Simulation summary

## ordered Cd0.5Zn0.5SnO3 (R3), +2.25% [0001] uniaxial strain
PBE+D3(BJ) results
calculated min. direct gap: 1.399 eV